First-principles data

r2SCAN+D3(BJ) gives V3ZrS5Te3 (space group P3m1) a density of states within about 0.4 eV of the Fermi energy of 0.603 states/eV per atom, a spin polarisation near the Fermi level of 69.75 % and a highest spin moment of any atom of 1.385 Bohr magnetons.

HISS predicts that Na4Au2PAs (space group Amm2) (remark: without LO-TO splitting) has a highest phonon wavenumber at q = 0 (without LO–TO splitting) of 337 cm-1.